SiC [P63mc, hexagonal], (4,2) stacking fault on (0001), 4H, Zhdanov sequence along the outward normal of the Si face / PBEsol on r2SCAN geometries / step in an electron's potential energy across the fault (going towards the cation face): -0.125 eV